Calculations on the (11-1) surface of Zr4W3Mo3Re2 [C2/m] with DFT-r2SCAN yield a surface energy per unit area of 3.1 J m⁻².

With vdW-DF-cx, we obtain for the (0001) surface of LuTe2 [P-3m1] a surface energy per unit area of 0.2 J m⁻².

With r²SCAN+rVV10, we obtain for the (011) surface of ordered Sr0.5Ca0.5I2 [P212121] a surface energy per unit area of 0.3 J m⁻².

With DFT-r2SCAN, we obtain for VFeB6 [P63/mmc] an E_f of -0.2 eV atom⁻¹.

Calculations on Na12V4O15(O2) [P1] with DFT-HSE06 yield a theoretical E_g of 5.0 eV.

With DFT-r2SCAN, we obtain for the (20-21) surface of 6H-BaTcO3 (remark: may be polar) a surface energy per unit area of 1.4 J m⁻².

Calculations on ordered In2Se1.5S1.5 [P3m1] with r²SCAN+rVV10 yield a G-modulus of 17 GPa and an elastic modulus (E) of 45 GPa.

Calculations on KFe5Si2O12 [C2] with r²SCAN+U yield a magnetic moment of 0.0 μ_B/atom.